Simulation summary

Calculations on Y substituting for U in UTl3 (Pm-3m) (1 in 8) with hybrid DFT (HSE06) yield a N(E) within ~0.4 eV of E_F of 0.397 states/eV per atom, a spin polarization near E_F of 5.84 %, a total spin magnetic moment of the cell of 3.054 μB and a largest on-site spin moment of 2.812 μB. With r2SCAN+SOC, we obtain for tantalum at the niobium position (Ta_Nb) (site 2 of 4) in Nb4MoCN4 (P3m1) (sublattice concentration 1/16) (remark: doubtful: it includes the strain energy of another functional's geometry) a substitutional energy of 0.01 eV. With DFT (PBEsol), we obtain for a CoTi2S4(010) slab (C2/m) (film thickness 6.6 Å) an average nearest-neighbor distance ⟨d_NN⟩ of 2.241 Å, a film thickness (nucleus to nucleus) of 5.346 Å and a min. internuclear distance of 2.120 Å. With SCAN, we obtain for a RbAuC2(110) slab (P4/mmm) (film thickness 12.6 Å) an electron affinity of 2.73 eV. Calculations on Ti2AlN (P63/mmc) with DFT (r2SCAN) yield a unit-cell parameter a of 2.979 Å, a unit-cell edge length c of 13.62 Å, a density of 4.335 g cm⁻³, an average nearest-neighbor distance ⟨d_NN⟩ of 2.266 Å and an average distance from N to its 6 nearest neighbors of 2.081 Å. In the lab, it shows a = 2.991 Å (hexagonal H phase) and a density of 4.3 g/cm³ (H phase, from X-ray lattice parameters). With hybrid DFT (HSE06), we obtain for a CuHg2BS4(100) slab (I-4) (film thickness 13.6 Å) an electron affinity of 5.03 eV. With r2SCAN+D3(BJ), we obtain for a nanosheet of ordered In0.5Ga0.5Se (C2/m) (1 monolayer) a harmonic mean of the directional hole effective masses of 2.891 m_0. With DFT (PBEsol), we obtain for a Nb5SiAs2(100) slab (I4/mcm) (film thickness 10.0 Å) a specific surface energy of 2.13 J/m2. With DFT (LDA), we obtain for Ti4NbW3Cu4 (I4mm) a N(E) within ~0.4 eV of E_F of 0.679 states/eV per atom. With DFT (LDA), we obtain for neutral zirconium on the copper site (Zr_Cu) in ZrNi4Cu (F-43m) (vs. pure elements, 24 atoms/cell) (remark: doubtful: it includes the strain energy of another functional's geometry) a ΔE_f of -1.01 eV. Calculations on Hf3Zr3TiN7 (I4mm) with mBEEF yield a N(E) within ~0.4 eV of E_F of 0.339 states/eV per atom. Calculations on BaPdIn (P213) with r2SCAN+SOC yield a N(E) within ~0.4 eV of E_F of 0.619 states/eV per atom. With HISS, we obtain for silicon at the germanium position (Si_Ge) in ordered InSn0.5Ge0.5Te2 (P2/m) (sublattice concentration 1/4) a N(E) within ~0.4 eV of E_F of 0.320 states/eV per atom. With DFT (PBEsol), we obtain for a neutral phosphorus vacancy defect (Vac_P) in Y2InP (R-3m) (vs. pure elements, 28 atoms/cell) a ΔE_f of 3.83 eV. Calculations on cadmium at the aluminum position (Cd_Al) in Hf6PtAl2 (P-62m) (sublattice concentration 1/6) with DFT (r2SCAN) yield a substitutional energy of 1.37 eV. Calculations on a neutral Ba vacancy (13-fold site) in Ba4GaO (Pmn21) (24-atom cell) with optPBE-vdW (remark: doubtful: a label or description may not fit the structure that was computed) yield a N(E) within ~0.4 eV of E_F of 0.995 states/eV per atom. Calculations on Y4NiPd3Si2 (Cm) with PET-OMat-S (machine-learned potential) yield a Voigt–Reuss–Hill shear modulus of 31.00 GPa, a Hill Young's modulus E_H of 84.42 GPa, a highest phonon frequency at q = 0 for the cell used in the calculation of 322.4 1/cm, a ΔE_mix vs. Immm Y2Ni2Si and Immm Y2Pd2Si of 1.185 meV/atom, a Poisson's ratio (Hill) of 0.362 and a polycrystalline P-wave velocity of 4.644 km s⁻¹. Calculations on an IrIn3(010) slab (Cmcm) (film thickness 9.6 Å) with DFT (PBEsol) yield a vacuum work function of 4.03 eV. With DFT (r2SCAN), we obtain for B substituting for Zn in CdHg2ZnS4 (I-42m) (1 in 4) a substitutional energy of 2.51 eV. With DFT (PBEsol), we obtain for silicon at the arsenic position (Si_As) (site 1 of 3) in ordered MoAs0.75P0.25 (Pm) (sublattice concentration 1/12) a substitutional energy of -0.17 eV. Calculations on a sheet of PtTeSe4 (P-1) (1 layer) with TM yield an ionization potential (IP) of 5.25 eV. Calculations on MgMnNi2N (P4/mmm) with SCAN yield a N(E) within ~0.4 eV of E_F of 0.569 states/eV per atom, a spin polarization near E_F of -21.14 % and a largest on-site spin moment of 3.449 μB. Calculations on lithium at the tin position (Li_Sn) in rock-salt stannous selenide (Fm-3m) (sublattice concentration 1/16) with SCAN+rVV10 (remark: doubtful: it includes the strain energy of another functional's geometry) yield a substitutional energy of -1.67 eV. With optB86b-vdW, we obtain for a VCoPtPd(100) slab (I-4m2) (film thickness 9.3 Å) (remark: doubtful) a vacuum work function of 4.99 eV. With DFT (PBEsol), we obtain for In5NP4 (I-4) a computed energy separation between the highest filled and lowest empty states of 0.164 eV. Calculations on palladium at the niobium position (Pd_Nb) (3-fold site) in Ba5Nb4O15 (P-3m1) (sublattice concentration 1/4) with DFT (PBEsol) yield a substitutional energy of 9.88 eV. Calculations on RbSbS2 (P-1) with hybrid DFT (HSE06) yield a formation energy of -0.79 eV per atom. With SevenNet-l3i5 (machine-learned potential), we obtain for bismuth at the tellurium position (Bi_Te) in Ag2SnSe2Te (Cm) (sublattice concentration 1/6) a substitutional energy of 0.45 eV. With DFT (PBEsol), we obtain for a Sc2SbSe(100) slab (Pnma) (film thickness 10.2 Å) a vacuum work function of 4.16 eV. Calculations on LiAg2BiCl6 (R3) with hybrid DFT (HSE06) yield a computed largest spacing between adjacent energy levels near the Fermi level of 4.339 eV and a computed energy separation between the highest filled and lowest empty states of 4.339 eV. With DFT (PBEsol), we obtain for iron at the chromium position (Fe_Cr) (site 3 of 3) in MoCr7 (R-3m) (sublattice concentration 1/28) a N(E) within ~0.4 eV of E_F of 0.857 states/eV per atom, a spin polarization near E_F of 4.10 %, a total spin magnetic moment of the cell of 2.034 μB and a largest on-site spin moment of 1.671 μB. Calculations on a nanosheet of diantimony tritelluride (Sb2Te3) (P-3m1) (N = 3 layers) with rVV10 yield an ionization potential (IP) of 4.92 eV.